{"compound": "RuCl₂(CO)₃* → RuCl(CO)₃* + Cl* on Ru(0001) precovered with 3.9 CH₃/nm²", "system": "simulation cell of 1.02 nm² in the surface plane", "method": "rev-vdW-DF2", "remark": "this method missed its lab check on clean surfaces' barriers; it may split as it lands", "activation energy from the adsorbed reactant [eV]": 0.08}
{"compound": "surface reaction SiCl₂F₂_ads → SiCl₂F_ads + F_ads on CoSi₂(110), Co/Si termination", "method": "r²SCAN+rVV10//rev-vdW-DF2", "remark": "the same calculation in rev-vdW-DF2 missed its lab check; DFT didn't follow the whole path", "activation energy from the adsorbed reactant [eV]": 0.87, "apparent activation barrier, referenced to the gas-phase reactant [eV]": 0.45}
{"compound": "the reaction CH3CH(CH3)OH* → CH3CH(CH3)O* + H* on Rh(111) precovered with 2.5 Me-amd per nm²", "system": "1.57 nm² cell, Me-amd: N,N'-dimethylacetamidinate", "method": "optB88-vdW//rev-vdW-DF2", "remark": "the same calculation in rev-vdW-DF2 missed its lab check on clean surfaces' barriers", "activation energy from the adsorbed reactant [eV]": 0.75}
{"compound": "reaction Ir(CH2CHCHCH2)(Cp)* → Ir(CH2CHCHCH2)* + (Cp)* on Ir(111) precovered with 7.4 O per nm²", "system": "simulation cell of 1.61 nm² in the surface plane", "method": "r²SCAN+rVV10//rev-vdW-DF2", "remark": "the same calculation in rev-vdW-DF2 missed its lab check on clean surfaces' barriers; DFT didn't follow the whole path", "activation energy from the adsorbed reactant [eV]": 1.36}
{"compound": "reaction Mo(PhEt)2* → Mo(PhEt)* + PhEt* on Mo(321) precovered with 0.6 PhEt per nm²", "system": "1.67 nm² cell, PhEt: ethylbenzene", "method": "rev-vdW-DF2", "remark": "this method missed its lab check on clean surfaces' barriers; an adsorbate's ring lies on the surface, and has nearly left its metal", "activation energy from the adsorbed reactant [eV]": 0.40}